First-principles data

Within transition-state theory on r2SCAN+rVV10, the reaction [C2H3O2]* + AlMe2(OiPr) → Me* + [C2H3O2]AlMe(OiPr) (AlMe2(OiPr) = isopropoxodimethylaluminium) at a full inhibitor layer of acetic acid (bound by AcOH + OH* → C2H3O2* + H2O; 3.4 per nm²), less one molecule per cell, on amorphous SiO2 with 4.1 OH/nm² (1.45 nm² cell, gas at 10 Pa) (remark: not checked against measurements; a higher saddle may lie on the way; an unconfirmed saddle; one patch of a glass that a learned potential made; the slab has a lower form; with estimated vibrations) is found to have a log10(net TOF / s⁻¹) at 150 °C, without competing reactions of -5.2, a log10(net TOF / s⁻¹) at 250 °C, without competing reactions of -4.1 and a log10(net TOF / s⁻¹) at 350 °C, without competing reactions of -3.9.